NbS2 (space group R3m)
functional: r2SCAN+rVV10
logarithmic volume derivative of the magnetic moment: 1.41
bulk modulus −V(∂P/∂V): 38.5 GPa
observed: NbS2 (phase not stated): bulk modulus = 57 GPa

G-phase Nb6Fe16Si7 (space group Fm-3m)
functional: DFT (r2SCAN)
logarithmic volume derivative of the magnetic moment: 1.50
bulk modulus −V(∂P/∂V): 177 GPa

Fe3N2 (space group Pbcm, orthorhombic)
functional: DFT (r2SCAN)
logarithmic volume derivative of the magnetic moment: 0.69
bulk modulus −V(∂P/∂V): 151 GPa

FeNi4 (space group Immm, orthorhombic)
functional: DFT (r2SCAN)
logarithmic volume derivative of the magnetic moment: 0.58
bulk modulus −V(∂P/∂V): 211 GPa